GdPt4In [F-43m], (110) surface, ending in half a plane of Pt over GdPt2In by DFT (r2SCAN) → work function 4.12 eV
PaSbSe4 [C2/m] by r2SCAN+rVV10 → layer electron affinity 4.88 eV, layer thickness between outermost nuclei 3.05 Å, layer strain when freed 0.0 %, layer spacing in the crystal 6.09 Å, shortest contact between layers 3.81 Å